Calculations on KGe [I41/acd] with DFT (r2SCAN) yield an E_f of -0.28 eV/atom.

Calculations on SrY2S4 [Pnma] with DFT (r2SCAN) yield a V/N of 24.6 Å³/atom.

Calculations on CaB2C6 [Cmmm, No. 65] with r2SCAN+rVV10 yield a magnetic moment of 0.00 Bohr magnetons per atom.

With Boltzmann equation in r2SCAN, we obtain for chalcopyrite MgSnP2 a wave-like tunneling fraction of the lattice thermal conductivity at 300 K from the Boltzmann transport equation with r2SCAN of 0.66 %, a max-to-min anisotropy ratio of the phonon thermal conductivity at 300 K from r²SCAN BTE calculations of 1.16, a lowest directional κ_L at 300 K (r2SCAN, phonon BTE) of 18.48 W/m·K, a r2SCAN BTE mode-averaged phonon linewidth normalized by frequency at 300 K of 0.72 % and an average lattice thermal conductivity at 300 K from the Boltzmann transport equation with r2SCAN of 19.48 W/m·K.